Simulation summary

Calculations on FrRa2Cr2F11 [I4/mmm] with r2SCAN+U yield a sizes of spin moments (with spin-orbit coupling, Cr) of 2.40 μB. Calculations on CuNpF6 [P-1] with r2SCAN+U yield a sizes of spin moments (with spin-orbit coupling, Cu) of 0.78 μB, a sizes of spin moments (with spin-orbit coupling, Np) of 2.40 μB and a net spin moment (with spin-orbit coupling) of 1.88 μB per formula unit. With DFT-r2SCAN, we obtain for Ti5Pt4Au [P4/mmm] a sizes of spin moments (with spin-orbit coupling, Ti) of 0.66 μB. With r2SCAN+rVV10, we obtain for K2La2US6 [C2/m] a sizes of spin moments (with spin-orbit coupling, U) of 1.77 μB.